Simulation summary

The reaction O-H* + Hf(NMe2)4 → O-Hf(NMe2)3* + HNMe2 (Hf(NMe2)4 = tetrakis(dimethylamido)hafnium) at a full inhibitor layer of 1-hexyne (bound by BuCCH + OH* → C6H9* + H2O; 5.0 per nm²), less one molecule per cell, on amorphous HfO2 film surface with an areal OH density of 6.7/nm² (in-plane cell area 1.19 nm²) was studied in HSE06-D3(BJ)//r2SCAN+rVV10 (remark: not checked against measurements; a surface atom is drawn up, over an unknown barrier; an unconfirmed saddle; one patch of a glass that a learned potential made), where its energy of the transition state with respect to the separated reactants equals 0.93 eV, its energy barrier with respect to the adsorbed state equals 1.76 eV and its shift of the transition-state energy by the inhibitor, inhibited less uninhibited surface, each at its best site equals 2.98 eV.

The reaction HfCl4 → HfCl3* + Cl* at a full inhibitor layer of (dimethylamino)dimethyl(3,3,3-trifluoropropyl)silane (bound by SiMe2(C2H4CF3)(NMe2) → SiC6H13NF3* + CH3*; 1.3 per nm²), less one molecule per cell, on W(110) (clean surface) (in-plane cell area 1.48 nm²) was studied in optB88-vdW//r2SCAN+rVV10 (remark: not checked against measurements), where its energy of the transition state with respect to the separated reactants equals -2.40 eV, its energy barrier with respect to the adsorbed state equals 0.23 eV, its shift of the transition-state energy by the inhibitor, inhibited less uninhibited surface, each at its best site equals 0.05 eV and its ΔE_rxn (separated reactants → adsorbed products) equals -2.67 eV.

The reaction Rh(acac)3 → Rh(acac)2* + acac* (Rh(acac)3 = tris(acetylacetonato)rhodium) at a full inhibitor layer of aniline (bound by aniline → C6H6N* + ½ H2; 1.9 per nm²) on Ru(0001) (clean surface) (in-plane cell area 1.57 nm²) was studied in r2SCAN+rVV10 (remark: not checked against measurements), where its energy of the transition state with respect to the separated reactants equals 1.21 eV, its energy barrier with respect to the adsorbed state equals 2.23 eV, its shift of the transition-state energy by the inhibitor, inhibited less uninhibited surface, each at its best site equals 4.67 eV and its ΔE_rxn (separated reactants → adsorbed products) equals -0.35 eV.